Simulation summary

Task: estimate the PBE+D3(BJ) result for 2H-WSSe (P6₃mc) (+1.8% shear strain between [0001] and [11-20]).
Answer: energy relative to the unstrained structure 0.425 meV/atom and shear stress 0.409 GPa

Task: estimate the DFT-LDA result for hexagonal close-packed Mg (+2.25% uniaxial strain along [11-20]) (remark: doubtful).
Answer: energy relative to the unstrained structure -0.489 meV/atom

Task: estimate the rigid-ion Morse (force field) result for Zn₅Mg₃O₈ (Pm) (+0.75% shear strain between [001] and [010]).
Answer: energy relative to the unstrained structure 0.077 meV/atom and shear stress 0.280 GPa

Q: What does CHGNet 0.3.0 (machine-learned potential) give for TaWTi2N4 (P3m1) (+0.8% uniaxial strain along [0001])?
A: The energy relative to the unstrained structure is 0.708 meV/atom and the uniaxial stress σ (positive in tension) is 2.814 GPa.

Task: estimate the CHGNet 0.3.0 (machine-learned potential) result for TiZrPb₂O₆ (P4mm) (-1.2% biaxial strain in the (001) plane) (remark: doubtful: it relaxed to a cell whose proportions differ from the given one's by over 8%).
Answer: energy relative to the unstrained structure 0.739 meV/atom and half-trace of the in-plane stress tensor (compression negative) -0.105 GPa

Q: What does MACE-MPA-0 (machine-learned potential) give for 4H-GeC (P63mc) (-2% biaxial strain in the (0001) plane)?
A: The energy relative to the unstrained structure is 13.26 meV/atom and the half-trace of the in-plane stress tensor (compression negative) is -8.642 GPa.

Q: What does EAM (force field) give for Ni₂PtFe (Pmmm) (-1.2% biaxial strain in the (001) plane)?
A: The energy relative to the unstrained structure is 3.268 meV/atom and the half-trace of the in-plane stress tensor (compression negative) is -3.798 GPa.

Q: What does rev-vdW-DF2 give for Ge₂SbAsTe₅ (P3m1) (-0.75% biaxial strain in the (0001) plane)?
A: The energy relative to the unstrained structure is 0.851 meV/atom and the half-trace of the in-plane stress tensor (compression negative) is -0.624 GPa.

Task: estimate the MACE-MPA-0+D3(BJ) (machine-learned potential) result for InSc₂YN₄ (I4̄m2) (+2% biaxial strain in the (001) plane).
Answer: energy relative to the unstrained structure 11.40 meV/atom and half-trace of the in-plane stress tensor (compression negative) 7.101 GPa

Task: estimate the PET-OMAD-S (machine-learned potential) result for TiZrN₂ (P3m1) (+1% biaxial strain in the (0001) plane).
Answer: energy relative to the unstrained structure 2.509 meV/atom and half-trace of the in-plane stress tensor (compression negative) 3.765 GPa

Q: What does PET-OMat-S+D3(BJ) (machine-learned potential) give for TaYO₄ (P2₁) (+0.8% biaxial strain in the (001) plane)?
A: The energy relative to the unstrained structure is 1.694 meV/atom and the half-trace of the in-plane stress tensor (compression negative) is 2.807 GPa.

Task: estimate the DFT (PBEsol) result for CuNa₂LiSe₂ (P6̄m2) (+1% biaxial strain in the (0001) plane).
Answer: energy relative to the unstrained structure 1.395 meV/atom and half-trace of the in-plane stress tensor (compression negative) 1.161 GPa

Q: What does DFT (PBEsol) give for PbZrBa₂O₆ (Fm3̄m) (-3% biaxial strain in the (001) plane, other dimensions held)?
A: The energy relative to the unstrained structure is 32.98 meV/atom and the half-trace of the in-plane stress tensor (compression negative) is -12.58 GPa.

Task: estimate the PW91 result for Zn₂SSe (R3m) (+2.4% uniaxial strain along [0001], other dimensions held).
Answer: energy relative to the unstrained structure 4.454 meV/atom and uniaxial stress σ (positive in tension) 2.762 GPa

Q: What does MACE-MPA-0 (machine-learned potential) give for PdCoFe₆ (Amm2) (+1.5% shear strain between [100] and [010])?
A: The energy relative to the unstrained structure is 1.057 meV/atom and the shear stress is 1.827 GPa.

Q: What does SevenNet-l3i5 (machine-learned potential) give for AlInP₂ (R3m) (+2.4% uniaxial strain along [11-20], other dimensions held)?
A: The energy relative to the unstrained structure is 4.753 meV/atom and the uniaxial stress σ (positive in tension) is 2.698 GPa.

Task: estimate the MACE-MPA-0 (machine-learned potential) result for ZrTiGe2 (Pmma) (+2% biaxial strain in the (001) plane) (remark: doubtful).
Answer: energy relative to the unstrained structure 11.48 meV/atom and half-trace of the in-plane stress tensor (compression negative) 4.826 GPa

Task: estimate the MACE-MPA-0 (machine-learned potential) result for In₂Sc₂YN₅ (R3̄m) (-0.5% biaxial strain in the (0001) plane).
Answer: energy relative to the unstrained structure 0.778 meV/atom and half-trace of the in-plane stress tensor (compression negative) -1.981 GPa

Task: estimate the DFT (PBE) result for In₂Fe₄NbTa (R3̄m) (-1.2% biaxial strain in the (0001) plane).
Answer: energy relative to the unstrained structure 5.235 meV/atom and half-trace of the in-plane stress tensor (compression negative) -4.644 GPa

Q: What does CHGNet 0.3.0+D3(BJ) (machine-learned potential) give for Ba₂Si (Fm3̄m) (-1.5% biaxial strain in the (001) plane)?
A: The energy relative to the unstrained structure is 2.480 meV/atom and the half-trace of the in-plane stress tensor (compression negative) is -0.703 GPa.

Q: What does r2SCAN meta-GGA give for TiHfS₄ (I4̄m2) (+1.5% biaxial strain in the (100) plane)?
A: The energy relative to the unstrained structure is 3.412 meV/atom and the half-trace of the in-plane stress tensor (compression negative) is 1.760 GPa.

Task: estimate the MACE-MPA-0 (machine-learned potential) result for GaInNSb (R3m) (+1.6% biaxial strain in the (0001) plane).
Answer: energy relative to the unstrained structure 3.204 meV/atom and half-trace of the in-plane stress tensor (compression negative) 1.447 GPa

Task: estimate the r2SCAN+rVV10 result for GaBAsP (R3m) (+0.75% uniaxial strain along [1-100]).
Answer: energy relative to the unstrained structure 0.547 meV/atom and uniaxial stress σ (positive in tension) 1.425 GPa

Q: What does DFT (PBE) give for AgCu₃Br₄ (P4̄3m) (+1% biaxial strain in the (001) plane)?
A: The energy relative to the unstrained structure is 0.400 meV/atom and the half-trace of the in-plane stress tensor (compression negative) is 0.257 GPa.